When Ti2AlC (P63/mmc) is measured, the bulk modulus is 144 GPa (MAX phase). According to PBE0, Ti$_2$AlC MAX phase [P6$_3$/mmc] has an incompressibility of 153 GPa.